First-principles data

crystal; space group; method; result
ScNi4Sn; F-43m; DFT-r2SCAN; enthalpy of formation -0.38 eV atom⁻¹
cubic perovskite CsHgF₃; -; HSEsol; "computed minimum direct band gap 4.90 eV; computed electronic band gap E_g with SOC included 2.17 eV; calculated density 6.92 g cm⁻³; energy relative to competing phases -15 meV per atom"
Cu2 F6 Na1; No. 74; DFT-r2SCAN; enthalpy of formation -2.02 eV atom⁻¹
Co1 La2 N1; No. 164; DFT-r2SCAN; enthalpy of formation -0.72 eV atom⁻¹
Mn2Ni3Si; P63/mmc; DFT-r2SCAN; total magnetic moment per atom 0.00 μB per atom
C3 F6 K2 O4; No. 12; PBE0; "computed minimum direct band gap 8.02 eV; calculated density 1.84 g cm⁻³; energy relative to competing phases 11 meV per atom"
Fe1 Mg1 Mn1 O6 Os1; No. 146; DFT-r2SCAN; enthalpy of formation -1.80 eV atom⁻¹
As1 Li2 Na1; No. 194; DFT-r2SCAN; enthalpy of formation -0.64 eV atom⁻¹